{"formula": "orthorhombic CaTiO3", "sg": "Pnma", "case": "Sc substituting for Ti, 1 in 8", "experimental value": "undoped CaTiO3 (Pnma): band gap = 3.5 eV (approximate value)", "xc": "GGA-PBEsol", "calculated widest band gap in the vicinity of the Fermi level [eV]": 2.473, "calculated energy gap between occupied and unoccupied states [eV]": 0.000}
{"formula": "Zr5C2N3", "sg": "I4/mmm, tetragonal", "case": "(110) surface, 4.6 Å slab", "xc": "r²SCAN", "density of electronic states g(E) within roughly 0.2 eV on either side of the Fermi level [states/eV per atom]": 0.430}
{"formula": "Rb2Co2NiS4", "sg": "Fmmm, orthorhombic", "xc": "vdW-DF2", "remark": "doubtful: the gap is so narrow that the bands may be inverted", "directional harmonic mean hole mass ⟨1/m_h*⟩⁻¹ [m₀]": 5.628}
{"formula": "HgS", "sg": "P42/mnm", "case": "(100) surface, 14.3 Å film", "experimental value": "HgS (phase not stated): ionisation energy = 5.9 eV (photoelectric threshold)", "xc": "DFT-LDA", "ionization energy [eV]": 5.68}